| Formula | Symmetry | System | Functional | Effective mass of electrons [m0] |
|---|---|---|---|---|
| AgZnNbO₄ | I4̄ | -1.5% biaxial strain parallel to (001) | SG4 | 0.61 |